{"formula": "Al1 Ga1 Mg1 S1 Se1 Te2", "sg": "P1", "xc": "hybrid DFT (HSE06)", "remark": "doubtful: it includes the strain energy of another functional's geometry", "energy of mixing from MgGaAlSe2Te2 and MgGaAlS2Te2 in the P1 structure [meV/atom]": 0.679}